HSE06+D3(BJ) predicts that VWNbTaS8 (Pmm2, orthorhombic) (remark: doubtful: it includes the strain energy of another functional's geometry) has a mixing energy relative to Ta2WVS8 and Nb2WVS8 in the Pmm2 structure of -3.869 meV per atom.